Computed values

## clean m-ZrO2(-111), F atom (bonded to 2 Zr of the surface) of the adsorbed product of the step WF5* → WF4* + F* (earlier: WF6 dissociates at its bond to F), surface coverage 0.75 nm⁻²
r²SCAN+rVV10 results
remark: the product may have lower forms
smallest r(F–Zr) to a substrate atom: 2.12 Å
longest F–Zr(surf) bond length: 2.16 Å
height h above the top non-H atom of the adsorbate-free slab: 0.0 Å